We ran HSE on hexagonal TmCsS$_{2}$ (P6$_{3}$/mmc) (remark: 4f levels left out) and found that its calculated VBM–CBM gap is 3.08 eV.

When rhombohedral Sc$_{8}$GeTe$_{4}$Se$_{3}$ (R-3m) is calculated with r²SCAN, the rigidity modulus is 45.6 GPa, the Young's modulus E is 114 GPa, the Poisson's coefficient ν is 0.25, the crystallographic density D$_{x}$ is 5.33 g/cc, the K is 75.1 GPa and the A^U is 0.74.